Computed values

formula & symmetry & case & functional & remark & result \\
\hline
amorphous multicomponent oxide with In, Ga and Zn cations in a mole ratio of 2:1:1 & - & O atom (bonded to 1 In, 1 Ga and 1 Zn at 1.82 to 2.08 Å) (the higher in coupling of 2 such), defect-free, quenched sample 2 & LAK on r²SCAN geometries & such values missed their lab check; a learned potential made the glass & C_Q(¹⁷O) 4.31 MHz \\
SiO2 on the polar faces of 4H-SiC (model 4) & - & C atom (bonded to 4 Si at 1.87 to 1.92 Å; 0.7 Å into the 4H-SiC from the interface at the C face (000-1) of 4H-SiC) in a stack & r²SCAN ΔSCF on HSE06 geometries & atoms' shifts narrowly missed their lab check; one small model of the interface & C 1s chemical shift from the average binding energy in the bulk-like region of the 4H-SiC 0.39 eV \\
slab of Pca2_1 Hf₀.₅Zr₀.₅O₂(001) in contact on both sides with the (001) surface of short-circuited tantalum electrodes & - & 8 cation planes thick, ordered alloy, bcc Ta strained to fit the film, abrupt single-domain model, polarization counted from cubic fluorite & LDA on r²SCAN+rVV10 geometries & the same calculation in HSE06 missed its lab check & electron barrier height for polarization directed away from the interface 1.10 eV; electron injection barrier at the electrode to which the polarization points 0.80 eV; φ_Bp at the interface where P points from the electrode into the film 2.88 eV; Φ_p (P pointing toward the interface) 3.18 eV \\
amorphous In-Ga-Zn oxide (In:Ga:Zn = 2:2:1) & - & In atom (bonded to 5 O at 2.03 to 2.26 Å), defect-free, quenched sample 1 & r²SCAN with semicore states & such values missed their lab check, which had only other elements; a learned potential made the glass & C_Q (e²qQ/h) of ¹¹⁵In -170 MHz \\
chlorinated m-HfO₂(1̄11) with 9.2 Cl/nm² & - & reaction Hf(CH3)2* + Cl* + CH4(g) → Hf(CH3)3* + HCl(g) at a top Hf atom (originally bonded to 4 O and 3 Cl), 1.31 nm² cell & ωB97M-V//r²SCAN+rVV10 & not checked against measurements; includes the strain of a crowded layer; may include a rearrangement of the surface & reaction energy of the ligand's uptake 2.35 eV \\
Sc(ads) on the CsCl-type ScAl(100) surface (Al termination) & - & ideal cut, lowest-energy termination & RPBE & the same calculation in r2SCAN missed its lab check on pure metals' adatoms; its lowest form is Sc on Al's site plus Al adatom; uses lower magnetic states in which it wasn't relaxed & diffusion barrier E_m 0.74 eV; E_f + E_m, stoichiometric, 300 °C 1.28 eV; saddle-point energy relative to the unreconstructed defect 0.68 eV \\
gas-phase reaction Al(N(CH3)2)2(dmap) → Al(N(CH3)2)(dmap) + N(CH3)2 & - & dmap: 1-dimethylamino-2-propoxide & a collision-limit estimate on ωB97M-V//PBE0-D3(BJ) with Lindemann falloff & not checked against measurements & common logarithm of an upper bound to k in s⁻¹ at 300 °C, N₂ bath gas at 100 Pa -17.1 \\
the aqueous equilibrium [Si(OH)4] + C6H6O3 ⇌ [Si(C6H5O3)(OH)3] + H2O & - & ligand, in any protonation state: maltolate & r²SCAN-D4/SMD//B3LYP-D4 with 12 explicit outer waters & not checked against measurements, and ωB97M-V/SMD's mean absolute error on binding constants is 1.8 log units & base-10 logarithm of the equilibrium constant at 25 °C -2.4 \\
pseudomorphic Fe on fcc Co(111) & - & - & DFT (PBEsol) & the same calculation in r2SCAN+rVV10 missed its lab check on wetting; a layer relaxed to another structure in this method & energy per atom to add ML 1, referenced to strain-free bulk metal (negative if wetting) 0.22 eV; energy per atom to add ML 2, referenced to strain-free bulk metal 0.16 eV; Δγ for the first monolayer, bulk-metal reference 0.67 J/m²; −E_ads per atom for the first monolayer, relative to free atoms (positive = bound) 5.44 eV; energy per film atom to move the first monolayer from on top of the substrate to just below its top layer -0.05 eV \\
asymmetric 24.2° tilt grain boundary about [0001], (8 -9 1 0)/(2 -1 -1 0) in hcp Ru & - & - & LAK + Landauer transport & the same calculation in r2SCAN missed its lab check & specific resistance 0.759 fΩ m²; mean electron reflection probability for incidence from the (8 9̄ 1 0) grain 51.2 %; mean electron reflection probability for incidence from the (2 1̄ 1̄ 0) grain 53.7 %; ballistic Landauer conductance per unit area 0.6912 ×10¹⁵ S/m² \\
fcc Cu symmetric tilt Σ5 (310)/[001] GB with Zn solute & - & substituting for Cu 1.6 Å from the boundary plane, one solute atom per 0.81 nm² & DFT (r2SCAN) & this method missed its lab check & segregation energy relative to a substitutional site in bulk Cu (negative = favorable segregation) -0.06 eV \\
Li₂AuIn & F4̄3m, No. 216 & r2SCAN structure & r²SCAN + Boltzmann transport with a constant mean free path & this method missed its lab check & apparent charge-carrier density from the modulus of the mean Hall constant at 295 K 9.98 ×10²² cm⁻³; Hall mobility μ_H at 295 K per nanometer of mean free path 0.635 cm²/Vs \\
Ca-Zr co-doped wurtzite GaN with 8.33% Ca and 8.33% Zr on the cation sites & - & stress-free, one quasi-random Ga40Ca4Zr4N48 cell & DFT (r2SCAN) & the same calculation in r2SCAN+rVV10 missed its lab check & high-frequency dielectric constant perpendicular to the c axis 5.72; high-frequency dielectric constant parallel to the c axis 5.89 \\
an O vacancy in a stack of amorphous SiO2 between Mo(110) electrodes with 1.8 more O per nm² & - & 7.7 Å from the electrode's outer plane at interface 2, in the amorphous SiO2, at a site bonded to 2 Si, 8.9×10¹³ per cm² & hybrid DFT (HSE06) & one site in one model; includes a wider rearrangement of the stack; not checked against measurements & formation energy with the electron reservoir at the electrode Fermi level and O₂ molecules as the atomic reservoir 5.25 eV; energy cost of moving oxygen from this site to an interstitial site deep in the electrode (negative when favourable) 4.64 eV \\
Si₄O₅N₂-on-silicon system with (001) substrate orientation & - & interstitial H (charge +1; 4.9 Å into the amorphous Si4O5N2 from the interface; nearest its centre are H at 0.0 Å, N at 1.0 Å and O at 2.0 Å) in a stack & PBEsol on HSE06 geometries & atoms' shifts narrowly missed their lab check; one small model of the interface & defect-induced initial-state O 1s CLS of a single atom at 3.3 Å from the centre of the defect 1.01 eV; defect-induced initial-state N 1s CLS of a single atom at 3.4 Å from the centre of the defect 0.67 eV; defect-induced O 1s core-level binding energy shift (initial-state approximation, single atom at 3.4 Å from the defect centre, lower-valued of 2 groups there) 0.97 eV; initial-state contribution to the defect-induced O 1s binding-energy shift ΔE_B of an individual atom 3.4 Å from the defect center (algebraically higher of 2 distinct shifts at that distance) 1.06 eV \\
Mo(110)/Ir(111) bcc/fcc interface & - & the lowest in energy of 3 small samples, listed from the bottom up, matched at 14:15 surface cells, strained by up to 1.1%, each crystal's close-packed rows turned from the last one's by 11°, with about 50% of the atoms exchanged at random between the two interfacial planes & PBEsol + Landauer transport & the same calculation in r2SCAN missed its lab check on sharp joins of pure metals; the mixing is imposed, and needn't be stable & specific resistance 1.12 fΩ m²; average probability that an electron coming from the lower Mo is reflected 53.9 %; average electron reflection coefficient, incident from the top Ir 70.9 %; ballistic Landauer conductance per unit area 0.5558 ×10¹⁵ S/m² \\